compound  symmetry  system  theory  remark  result  observed
tetragonal aluminum hafnium tantalum oxide (AlHfTaO<sub>6</sub>)  P4<sub>2</sub>nm, #102  -  DFT-r2SCAN  -  calculated band gap 3.40 eV  -
tetragonal ScRhAu<sub>2</sub> intermetallic  P4/mmm, #123  -  DFT-HSE06  -  volume 16.5 Å³ per atom  -
monoclinic Ag<sub>2</sub>CdSnSTe<sub>3</sub>  Cm, #8  -  DFT (LDA)  doubtful: it includes the strain energy of another functional's geometry  formation energy -0.16 eV per atom  -
stannite Ag<sub>2</sub>CdSnSe<sub>4</sub>  -  -  DFT-HSE06  -  calculated band gap 0.72 eV  -
wurtzite CdS  P63mc  +1% uniaxial strain along [0001]  r²SCAN+D3(BJ)-ATM  -  calculated band gap 1.63 eV  unstrained CdS (greenockite, P63mc): band gap = 2.4 eV
cubic HfAuGa intermetallic  F-43m, #216  -  r²SCAN-L  -  volume 20.2 Å³ per atom  -
monoclinic potassium gold cadmium sulfide (KAuCdS<sub>2</sub>)  P2/c, #13  -  HSE06+BSE  -  refractive index at 589 nm with excitons 2.522  -
tetragonal zirconium scandium vanadium germanide (Zr<sub>3</sub>ScV<sub>4</sub>Ge<sub>4</sub>)  I4mm, #107  -  DFT-PBEsol  -  density of states within about 0.4 eV of the Fermi level 0.637 states/eV per atom; shear modulus (Hill average) 57.75 GPa; Young's modulus (Hill average) 153.8 GPa; elastic constant C11 326.4 GPa; elastic constant C12 29.38 GPa; elastic constant C13 90.12 GPa  -